- gaseous SiMe2Cl, name: chlorodimethylsilicon: binary-encounter-Bethe (BEB) theory on G0W0 levels//ωB97X-D3(BJ) (remark: not checked against measurements) total electron-impact ionization cross section at 10 eV 0.267 Å², total electron-impact ionization cross section at 12 eV 0.648 Å², total electron-impact ionization cross section at 15 eV 2.10 Å², total electron-impact ionization cross section at 20 eV 5.42 Å², total electron-impact ionization cross section at 30 eV 9.80 Å², total electron-impact ionization cross section at 50 eV 13.0 Å²
- gaseous Pd(OH)2, name: dihydroxopalladium: binary-encounter-Bethe (BEB) theory on G0W0 levels//ωB97X-D3(BJ) (remark: not checked against measurements) total electron-impact ionization cross section at 10 eV 0.000119 Å², total electron-impact ionization cross section at 12 eV 0.354 Å², total electron-impact ionization cross section at 15 eV 1.59 Å², total electron-impact ionization cross section at 20 eV 3.76 Å², total electron-impact ionization cross section at 30 eV 6.71 Å², total electron-impact ionization cross section at 50 eV 9.37 Å²
- gaseous IrI2, name: iridium diiodide: binary-encounter-Bethe (BEB) theory on Hartree-Fock orbitals with an ωB97M-V threshold (remark: not checked against measurements) total electron-impact ionization cross section at 10 eV 0.0623 Å²